Calculated properties

| Crystal | Symmetry | Functional | Remark | Result | measured |
|---|---|---|---|---|---|
| Cd2Be2SeTe3 | P3m1 | LDA | doubtful: it includes the strain energy of another functional's geometry | enthalpy of formation -0.28 eV per atom | - |
| Cu2CaGe2 | I4/mmm, no. 139 | HISS | - | theoretical VBM–CBM gap 0.00 eV | - |
| Co3Ti2Lu | P4/mmm, no. 123 | r²SCAN | - | near-Fermi-level density of states (DOS, window half-width ≈ 0.4 eV) 0.430 states/eV per atom; spin polarisation in the vicinity of the Fermi level 60.25 %; largest atomic spin magnetic moment 1.331 μ_B | - |
| In4TlI4Br | Immm, no. 71 | HSE06 | - | enthalpy of formation -0.65 eV per atom | - |
| Al4Si3GeP4 | Cm, no. 8 | PBEsol | - | m_h* (harmonic average over directions) 0.277 mₑ; isotropic shear modulus μ (Hill approximation) 48.11 GPa; Hill-averaged Young's modulus 121.5 GPa; ω_max(Γ) of the simulation cell 482.3 1/cm; enthalpy of mixing ΔH_mix from the R3m end members AlSiP and AlGeP 8.258 meV per atom; Hill-averaged Poisson ratio 0.263 | - |
| InTi2N | C2/m, no. 12 | PBEsol | - | V/N 14.1 A^3/atom | - |
| Zn3CaS2Se2 | Amm2, no. 38 | HSE06 | - | theoretical VBM–CBM gap 2.20 eV | - |
| β-beryllia | - | r²SCAN | - | onset of the high-absorption region (α ≥ 10/μm) 8.805 eV; reflectance R at λ = 589 nm 6.315 %; index of refraction at 589 nm 1.671; imaginary refractive index (589 nm) 0.000; index of refraction at 193 nm 1.799; imaginary refractive index (193 nm) 0.000 | BeO (bromellite (wurtzite type), P63mc): refractive index = 1.719 (at 589 nm) |